Computed values

We ran DFT-LDA on a neutral gold vacancy defect (v<sub>Au</sub>) in Au1 Li3 (#225) (32-atom cell, Au-rich) (remark: doubtful: it includes the strain energy of another functional's geometry) and found that its defect formation energy is 1.81 eV.
We ran optB86b-vdW on the neutral iron self-interstitial (Fe<sub>i</sub>) in orthorhombic FeSe<sub>2</sub> (24-atom cell, Fe-rich) (remark: doubtful: it includes the strain energy of another functional's geometry) and found that its defect formation energy is 1.57 eV.
We ran WC on a neutral calcium vacancy defect (v<sub>Ca</sub>) in Ca1 Cu1 P1 (#194) (24-atom cell, from the pure elements) (remark: doubtful: it includes the strain energy of another functional's geometry) and found that its defect formation energy is 3.63 eV.
When a neutral tin vacancy defect (v<sub>Sn</sub>) (6-fold site) in As3 Sn4 (#166) (28-atom cell, Sn-rich) is calculated with LAK (remark: doubtful: it includes the strain energy of another functional's geometry), the defect formation energy is -0.11 eV.
We ran GGA-PBEsol on a neutral Ge vacancy in β-Ge3N4 (P63/m) (28-atom cell, Ge-rich) (remark: doubtful: it includes the strain energy of another functional's geometry) and found that its defect formation energy is 9.42 eV.
We ran GGA-PBE on the neutral nitrogen self-interstitial (N<sub>i</sub>) in Mo1 N1 (#194) (32-atom cell, Mo-rich) and found that its defect formation energy is 3.82 eV.
When a neutral I vacancy in AgI (I-4m2) (under +3% of biaxial strain in the (001) plane, 32-atom cell, Ag-rich) is calculated with GGA-PBE (remark: doubtful), the defect formation energy is 2.27 eV.
We ran r2SCAN meta-GGA on a neutral nitrogen vacancy defect (v<sub>N</sub>) (site 7 of 8) in Ga1 In4 N8 Sc3 (#156) (48-atom cell, from the pure elements) and found that its defect formation energy is 4.75 eV.